Computed values

| Crystal | Case | Theory | Smallest bond length d(N–C) [Å] | Longest N–C bond length [Å] | Height h above the top non-H atom of the adsorbate-free slab [Å] |
|---|---|---|---|---|---|
| (2×1)-reconstructed bare diamond(100) surface with unbuckled dimers | N atom (bonded to 2 C) of intact adsorbed pyridine, adsorbed at a surface density of 0.99 × 10¹⁴ per cm² | r2SCAN+rVV10 | 1.27 | 1.45 | 2.6 |